Simulation summary

formula & space group & functional & remark & energy of mixing from Ag4SnSb and Au4SnSb in the P4mm structure [meV/atom] \\
\hline
Ag$_2$Au$_2$SnSb & P4mm & TPSS & doubtful: it includes the strain energy of another functional's geometry & -50.35 \\